Li8InO6 (space group R-3)
functional: HSE06
calculated gap of one spin: 6.29 eV

tetragonal Pd5AlSb (palladium aluminum antimonide) (space group P4/mmm, tetragonal)
functional: r2SCAN
electrons per atom (filled shells, Pd 4d): 9.3
band centre from the Fermi level (filled shells, Pd 4d): -3.20 eV
electrons per atom (filled shells, Al 3p): 1.9
band centre from the Fermi level (filled shells, Al 3p): -4.11 eV
electrons per atom (filled shells, Sb 5s): 1.5
band centre from the Fermi level (filled shells, Sb 5s): -10.39 eV